Simulation summary

monoclinic barium tin telluride Ba5SnTe6 in C2/m was studied in r²SCAN+rVV10, where its elastic constant C44 equals 28.8 GPa, its elastic constant C55 equals 28.8 GPa, its elastic constant C66 equals 19.9 GPa, its elastic constant C15 equals -12.6 GPa, its elastic constant C25 equals 12.4 GPa and its elastic constant C35 equals -0.1 GPa.